transition-state theory on optB88-vdW//r2SCAN+rVV10 gives methylsilane adsorbed on amorphous SiO2 surface bearing 4.1 OH groups per nm² (1.45 nm² slab cell, gas phase at 10 Pa) (remark: not checked against measurements; one patch of a glass that a learned potential made; the slab has a lower form) a lg θ_eq for molecular adsorption at 250 °C, with no reactions considered of -5.2.